First-principles data

formula & space group & system & theory & result \\
\hline
Pt5Zn2Al & Pbam & Au-on-Pt substitution (Au_Pt) (next to 1 Al, 7 Pt and 4 Zn), 1 out of 20 & SCAN+rVV10 & average DOS within approximately ±0.4 eV of the Fermi level 0.332 states/eV per atom \\
Ge2SiC & R3m & - & r²SCAN & average DOS within approximately ±0.4 eV of the Fermi level 0.101 states/eV per atom \\
Y8P4Se3 & C2/m & neutral Y vacancy (next to 3 P and 2 Se), 30-atom cell & GGA-PBEsol & average DOS within approximately ±0.4 eV of the Fermi level 0.388 states/eV per atom \\
Ca6CuPdGa6Sn4 & P-62m & - & rMS-RPBEl & average DOS within approximately ±0.4 eV of the Fermi level 0.319 states/eV per atom \\
GaAl3N2As2 & Pm & - & LDA & average DOS within approximately ±0.4 eV of the Fermi level 0.054 states/eV per atom \\
HfZr2TiSi8 & Amm2 & Ta substituting for Zr, 1 in 8 & HSEsol & average DOS within approximately ±0.4 eV of the Fermi level 0.227 states/eV per atom \\
D022 VPt3 & - & Zr-on-Pt substitution (Zr_Pt) (site 2 of 2), 1 out of 27 & HISS & average DOS within approximately ±0.4 eV of the Fermi level 0.437 states/eV per atom; degree of spin polarisation around EF 24.67 %; total spin magnetic moment of the cell 14.65 μB; largest atomic spin magnetic moment 2.060 μB \\
SrRhF6 & R-3m & - & rev-vdW-DF2 & average DOS within approximately ±0.4 eV of the Fermi level 0.640 states/eV per atom; degree of spin polarisation around EF -53.28 %; largest atomic spin magnetic moment 0.644 μB \\